First-principles data

Compound; Symmetry; Case; Theory; Ionization energy [eV]
Cs2CrH4F10; P21/c; (011)-oriented surface, terminated by HF (out of CsH2F) over HF2, CsH (out of CsH2F) and F, from the bulk band edges; hybrid DFT (HSE06); 9.5